r2SCAN gives Zr3TiN5 in P6_3/mmc, #194 a formation energy per atom of -1.7 eV/atom.

r²SCAN+U+rVV10 predicts that HoCoFeCl7 in C2, #5 has a formation energy per atom of -1.7 eV/atom.

r²SCAN+rVV10 predicts that BiMoSbSe5 in P-1, #2 has a formation energy per atom of -0.5 eV/atom.

HSE06 gives Li3AlSiO4(CO3) in P2_1/m, #11 a formation energy per atom of -2.4 eV/atom.